Calculated properties

| formula | symmetry | system | method | minimum optical phonon frequency ω_min at the Γ point (imaginary modes negative) [cm-1] |
|---|---|---|---|---|
| AlSeCl7 | P1 | at 6 GPa | MACE-MPA-0+D3(BJ) (machine-learned potential) | 67.50 |